Calculated properties

r2SCAN meta-GGA gives Ag14AuGa [Amm2] a nearest neighbours (Ag–Ag) of 2.87 Å, a nearest neighbours (Ag–Ga) of 2.88 Å and a nearest neighbours (Au–Ga) of 2.88 Å.
r2SCAN meta-GGA predicts that hexagonal magnesium iridium aluminum silicide (Mg3IrAl3Si2) [#189] has a nearest neighbours (Al–Si) of 2.57 Å, a nearest neighbours (Ir–Al) of 2.57 Å and a nearest neighbours (Mg–Ir) of 2.70 Å.
r2SCAN meta-GGA gives Zr9Co2P4 [P4/mbm] a nearest neighbours (Co–P) of 2.36 Å, a nearest neighbours (Zr–Co) of 2.61 Å and a nearest neighbours (Zr–P) of 2.73 Å.
r²SCAN+rVV10 gives rhombohedral lanthanum plutonium bromide (LaPuBr6) [#148] a nearest neighbours (Pu–Br) of 2.87 Å and a nearest neighbours (La–Br) of 2.94 Å.
r2SCAN meta-GGA predicts that tetragonal CrMnNi6 intermetallic [#123] has a nearest neighbours (Cr–Ni) of 2.49 Å, a nearest neighbours (Ni–Ni) of 2.49 Å and a nearest neighbours (Mn–Ni) of 2.50 Å.
r2SCAN meta-GGA gives orthorhombic SrIr2Al3 intermetallic [#63] a nearest neighbours (Ir–Al) of 2.49 Å and a nearest neighbours (Sr–Al) of 3.20 Å.
r2SCAN meta-GGA gives monoclinic zinc zirconium titanium oxide (Zn4ZrTiO8) [#12] a nearest neighbours (Ti–O) of 1.96 Å, a nearest neighbours (Zn–O) of 1.96 Å and a nearest neighbours (Zr–O) of 2.07 Å.
r²SCAN+U gives orthorhombic beryllium vanadium fluoride (BeVF4) [#63] a nearest neighbours (Be–F) of 1.51 Å and a nearest neighbours (V–F) of 2.05 Å.